Simulation summary

cubic Cu in #225, boron interstitial at the 60-degree dislocation with a 1/2⟨110⟩ Burgers vector, b = 1/2⟨110⟩, line direction ⟨110⟩, slip plane (111), defect spacing of 7.6 Å along the line by PBEsol (remark: the same calculation in r2SCAN missed its lab check) → defect–dislocation binding energy, positive for attraction 0.80 eV
adlayer of Cp on Al-terminated γ-TiAl(110), in-plane cell area 1.83 nm² by rev-vdW-DF2 (remark: not checked against measurements) → mean energy of formation per adsorbate from CH<sub>4</sub>(g) and H<sub>2</sub>(g) at 0.5 per nm² 5.29 eV, mean energy of formation per adsorbate from CH<sub>4</sub>(g) and H<sub>2</sub>(g) at 1.1 per nm² 5.28 eV, mean energy of formation per adsorbate from CH<sub>4</sub>(g) and H<sub>2</sub>(g) at 1.6 per nm² 5.28 eV, mean energy of formation per adsorbate from CH<sub>4</sub>(g) and H<sub>2</sub>(g) at 2.2 per nm² 5.27 eV, mean energy of formation per adsorbate from CH<sub>4</sub>(g) and H<sub>2</sub>(g) at 2.7 per nm² 5.43 eV, mean energy of formation per adsorbate from CH<sub>4</sub>(g) and H<sub>2</sub>(g) at 3.3 per nm² 5.51 eV
polar orthorhombic (space group No. 29) HfO<sub>2</sub> co-substituted with La (3.12% of cation sites) and Gd (3.12% of cation sites) plus compensating O-site vacancies (1.56% of O sites), stress-free, one SQS (Hf<sub>30</sub>LaGdO<sub>63</sub>), homogeneous switching, polar layers become spacers and spacers become polar by HSE06 on r2SCAN+rVV10 geometries (remark: another path to the same state is lower; 4f levels left out) → calculated VBM–CBM gap (at the transition state) 5.11 eV
gas-phase reaction Li(NEt2) → LiH + EtN=CHMe by PBE0-D3(BJ) (remark: not checked against measurements; the saddle lies below the separated products) → ΔH^‡(298 K), single step 89.0 kJ/mol, single-step entropy of activation, ΔS‡, at 298 K and 1 bar 6 J/(mol K)
a-HfO<sub>2</sub> with a surface OH coverage of 6.7 per nm², reaction AsH3 → AsH2* + H* (with the H going to the surface's O), A = 1.19 nm² per cell by rev-vdW-DF2//r2SCAN+rVV10 (remark: r2SCAN+rVV10 missed its lab check on barriers; one patch of a glass that a learned potential made; other bonds change too) → energy barrier with respect to the adsorbed state 0.79 eV, transition-state energy relative to the separated reactants 0.36 eV
(2×1)-reconstructed Si(100) surface with each dimer atom capped by one Cl, C atom (in C3H6O2; bonded to 2 O and C, and to Si of the surface) of reacted EtCOOH (inserted into a surface Si-Si bond), coverage 0.85 × 10¹⁴ cm⁻² by PBEsol ΔSCF on r2SCAN+rVV10 geometries (remark: other products may be lower) → C 1s binding energy (referenced to the vacuum level of the adsorbate-free surface, calibrated to one measured line) 292.41 eV
gas-phase reaction SbH2(NiPr2) → SbH2 + NiPr2 by a collision-limit estimate on ωB97M(2)//PBE0-D3(BJ) (remark: not checked against measurements) → upper bound on log10(k∞/s⁻¹) at 200 °C -3.4, upper bound on log10(k∞/s⁻¹) at 300 °C 0.4, upper bound on log10(k∞/s⁻¹) at 400 °C 3.1
cubic ZrB<sub>12</sub> in #225, r2SCAN-relaxed structure by r2SCAN + SOC + Boltzmann transport with a constant relaxation time (remark: the same calculation in r2SCAN missed its lab check on Hall coefficients for a constant mean free path) → weak-field ordinary Hall coefficient at 295 K -2.43 ×10⁻¹⁰ m³/C
a-Ta<sub>2</sub>O<sub>5</sub> with a surface OH coverage of 4.7 per nm², reaction Ru(EtCp)(dmpd) → Ru(EtCp)* + dmpd* (Ru(EtCp)(dmpd) = (2,4-dimethylpentadienyl)(ethylcyclopentadienyl)ruthenium), A = 1.27 nm² per cell by ωB97M-V//r2SCAN+rVV10 (remark: not checked against measurements; one patch of a glass that a learned potential made; the slab has a lower form) → reaction energy from the separated reactants to the adsorbed products 1.15 eV
NiSi in Pnma, free-standing 0.77 nm thick (100) film, 12 atomic layers, both faces Si-terminated and cut 0.87 Å above the next Ni layer, with 5.4 N atoms/nm² adsorbed in an ordered layer on the top face, 300 K, current along [001] by PBEsol on rescaled r2SCAN geometries (remark: not checked against measurements; partly reconstructed from the ideal cut) → ballistic conductance divided by width (G<sub>b</sub>/W) 2.45 G₀/nm, area-specific ballistic conductance G<sub>bal</sub>/A 0.248 ×10¹⁵ S/m², (G<sub>bal</sub>/A)/(G<sub>bal</sub>/A)_bulk 0.485, relative conductivity σ/σ<sub>bulk</sub> (constant-τ approximation, same τ for both) 0.231, ballistic conductance ratio G/G<sub>clean</sub> (same crystallographic direction) 0.593
conversion of H<sub>3</sub>PO<sub>4</sub> and SiF<sub>2</sub>(OH)(OSiH<sub>3</sub>) to SiF<sub>2</sub>(OH)(OP(O)(OH)<sub>2</sub>) and SiH<sub>3</sub>(OH) in aqueous medium, non-ionized species at 1 mol·L⁻¹ in pure water, solvent not modeled explicitly by LC-ωPBE-D3(BJ)/SMD//B3LYP-D4 (remark: checked against only a few measurements) → free-energy change ΔG from reactants to products at 25 °C 23.1 kJ/mol
(2×2)-O_fcc/Ir(111) at θ_O = 0.25, surface Ir atom (bonded to O and 9 Ir, and to Ru of the adsorbate; 1.1 Å below the adsorbate-free surface's top heavy atom; one of 3 alike) beside the adsorbed product of the step RuCp2 → Ru(C5H5)* + C5H5*, coverage 0.98 × 10¹⁴ cm⁻² by r2SCAN on r2SCAN+rVV10 geometries (remark: the product may have lower forms) → Bader atomic charge q(Ir) in the electronic ground state 0.18 e, atoms-in-molecules (AIM) charge on Ir with the core vacancy present and its charge counted 0.01 e, range of initial-state Ir 4f7/2 core-level shifts among like atoms (max − min) 0.16 eV
gaseous In(acnac), acnac: 4-methylamino-3-penten-2-onato by PBE0-D3(BJ) → r(In-N) between the central atom and the ligand 2.305 Å, r(In-O) between the central atom and the ligand 2.188 Å, q(In) of the central atom, IAO 0.42 e, atoms-in-molecules (AIM) charge of the central In atom 0.69 e
gas-phase dissociative electron attachment e⁻ + IrMeF → IrF⁻ + CH3 by B2GP-PLYP-D3(BJ)//ωB97X-D3(BJ) (remark: not checked against measurements; a ground state's spin is unsure) → thermodynamic threshold energy at 0 K 1.11 eV
a-Si<sub>2</sub>N<sub>2</sub>O (NH<sub>2</sub>: 1.7 nm⁻², OH: 3.4 nm⁻², NH: 3.4 nm⁻²), reaction O-H* + B2H6 → O-BH2* + BH3* + H2 (with further changes of bonds), A = 1.18 nm² per cell by HSE06-D3(BJ)//r2SCAN+rVV10 (remark: not checked against measurements; its edge-sharing tetrahedra may be unusually reactive; one patch of a glass that a learned potential made; other bonds change too; the gaseous product is hardly bound there; the slab has a lower form) → reaction energy from the separated reactants to the adsorbed products -0.15 eV
reaction [Cu(H<sub>2</sub>O)<sub>6</sub>]²⁺ + C<sub>5</sub>H<sub>7</sub>NO<sub>4</sub>²⁻ ⇌ [Cu(C<sub>5</sub>H<sub>7</sub>NO<sub>4</sub>)(H<sub>2</sub>O)<sub>3</sub>] + 3 H<sub>2</sub>O in aqueous solution, ligand, in any protonation state: L-glutamate by ωB97M-V/C-PCM//B3LYP-D4 with no outer waters (remark: the same calculation in ωB97M-V/SMD missed its lab check) → lg K for complex formation at 25 °C 31.0